Computed values

Compound & Symmetry & Case & Theory & Remark & Result \\
\hline
AuAg$_{2}$ & I4/mmm & Pt$_{\mathrm{Ag}}$ center, 1 in every 18 substituted & LDA & doubtful & density of states within about 0.4 eV of the Fermi energy 0.245 states/eV per atom \\
Mg6InBi5 & P-1 & - & PBEsol & - & density of states within about 0.4 eV of the Fermi energy 0.375 states/eV per atom; VRH shear modulus G 12.70 GPa; VRH-averaged elastic modulus E 34.53 GPa; ν$_{H}$ 0.360; polycrystalline P-wave velocity 2.933 km s⁻¹; aggregate shear-wave velocity V$_{S}$ 1.374 km s⁻¹ \\